Calculated properties

Q: What does HISS give for Al3CuPt2 (space group P4/mmm)?
A: The theoretical band gap is 0.00 eV.

Task: estimate the HSE06 result for MgCdSSe (space group R3m) ((0001) biaxial strain, ε = -1.5%).
Answer: theoretical band gap 2.14 eV

Task: estimate the MS-B86bl result for GaInPAs (space group R3m) ((0001) biaxial strain, ε_∥ = -4.5%, ε_⊥ = 0).
Answer: theoretical band gap 0.34 eV

Experimentally, unstrained Ga2.5As1.5Se1.5 (alloy, sphalerite, F-43m) has a band gap of 1.6 eV (conductivity and Hall vs temperature).
Task: estimate the HSE06 result for Ga5As3Se3 (space group Pmm2) (keeping the Ga5P3Se3 lattice).
Answer: theoretical band gap 1.69 eV